We ran r2SCAN+D3(BJ) on a niobium substitutional on sulfur in sulfur(VI) oxide (SO3) in P21/c (1 out of 8) and found that its total spin moment m_s of the cell is 1 μ_B and its highest spin moment of any atom is 0.730 μ_B.

When Zn16CS15 in P3m1 is calculated with r2SCAN meta-GGA (remark: doubtful: the moment doesn't fit the electron count, so bands are partly filled on this k-mesh), the calculated widest band gap in the vicinity of the Fermi level is 2.061 eV and the calculated occupied-unoccupied gap is 0.000 eV.

When a gallium substitutional on silicon in B20 nickel monosilicide in P213 (6.25% Ga substitution) is calculated with optB88-vdW, the electronic density of states near the Fermi level (within about 0.4 eV) is 0.338 states/eV per atom.

When the (11-20) surface of CsO3Cl in R3m (12.7 Å film) is calculated with HSE06@PBE, the ionization energy is 7.38 eV.

When a sheet of Mo2S3Te in C2/m (3 layers) is calculated with DFT-LDA (remark: doubtful), the electron effective mass m* is 0.65 m_e.

When a neutral Bi vacancy in Sr2Bi2O5 in P21/c (36-atom cell) is calculated with r2SCAN meta-GGA, the mean radial shift ⟨Δr⟩ of the defect's first neighbours (negative if inward) is 0.342 Å and the maximum change in position of a host atom is 0.865 Å.

When the (110) face of Ti3PN in Cmcm (t_film = 6.0 Å) is calculated with HSE06 hybrid DFT, the electron work function is 3.55 eV.

We ran DFT (PBEsol) on scandium digermanide (ScGe2) in Cmcm and found that its ΔH_f is -0.66 eV/atom.

When In2AsSb in P4/nmm is calculated with HSE06 hybrid DFT (remark: doubtful: it includes the strain energy of another functional's geometry), the ΔH_f is -0.02 eV/atom.

When the (110) face of Pt2Pd3Cu in P4/mmm (t_film = 5.8 Å) is calculated with HSEsol (remark: doubtful: it includes the strain energy of another functional's geometry), the γ_surf is 1.94 J/m^2.

We ran MS0 on Ca2Pb2TeS3 in I4/mmm and found that its electron effective mass m* is 0.18 m_e.

We ran DFT-LDA on the (100) face of BaCuAlSi2 in I-4m2 (t_film = 4.3 Å) and found that its electron work function is 3.35 eV.

When Te2As2S in R-3m is calculated with HSE12s, the calculated minimum vertical band gap is 1.032 eV.

We ran PBEsol+DMFT on a neutral Hf-on-Ti antisite in HfWTi2O8 in Cmmm (24-atom cell) and found that its max. long-lived d moment (PM state) is 0.178 μ_B and its maximum equal-time d-shell moment is 1.225 μ_B.

We ran SCAN+rVV10 on a palladium substitutional on molybdenum in wolframite-type magnesium molybdate in P2/c (1 out of 4) and found that its total spin moment m_s of the cell is 2 μ_B and its highest spin moment of any atom is 0.663 μ_B.

When RuCo2Ni2 in C2/m is calculated with HSE12s, the electronic density of states near the Fermi level (within about 0.2 eV) is 0.361 states/eV per atom, the DOS spin polarization near E_F is -33.84 % and the highest spin moment of any atom is 2.353 μ_B.